Simulation summary

crystal & case & method & remark & vertical level above valence band of GaAs (charge +2 to +1) [eV] & relaxation energy after the vertical transition (charge +2 to +1) [eV] & mass-weighted displacement ΔQ between the charge states (+2/+1) [amu^½ Å] \\
\hline
O vacancy close to the GaAs(110)/HfO$_2$ interface & in amorphous HfO$_2$, 3.2 Å from interface 1, where the upper (110) face of GaAs meets HfO$_2$, with 4 bonds to Hf & HSE06 & one site in one model; a lower structure may be missing; this method missed its lab check & 1.40 & 1.03 & 5.8 \\